Calculated properties

| Crystal | System | Functional | Remark | Substitution energy (Ti taken from solid Ti, Si returned to solid Si) [eV] | Segregation energy (from the like site 5.4 Å deep, negative if this site is favored) [eV] |
|---|---|---|---|---|---|
| Ti in place of one Si atom in the top plane of the Si-terminated C49-TiSi2(021) surface | axes a < c < b | BEEF-vdW on rescaled rev-vdW-DF2 geometries | the same calculation in rev-vdW-DF2 missed its lab check on pure metals; the real surface would probably be partly covered by its own adatoms; metastable, as the impurity lies lower away from the site | 0.71 | 0.11 |